compound  space group  system  functional  result  measured
β-Si3N4  #176  +2% uniaxial strain along [0001]  DD-r2SCANH  calculated lowest direct bandgap 6.870 eV  unstrained Si3N4 (c (cubic), Fd-3m): band gap 4.8 eV
cubic VRu2Mg  #225  at 10 GPa  GGA-PBEsol  lowest Γ-point phonon frequency excluding acoustic modes (imaginary reported as negative) 179.7 cm^-1  -
Li2AcBSe2S2  Fmm2  -  PET-OMat-S+D3(BJ) (machine-learned potential)  E_f -1.3 eV per atom  -
monoclinic Cu2Al2SeSTe2  #5  +3% uniaxial strain along [010], other dimensions held  r²SCAN  energy relative to the unstrained structure 5.426 meV atom⁻¹; axial stress under uniaxial loading (tensile positive) 2.416 GPa  -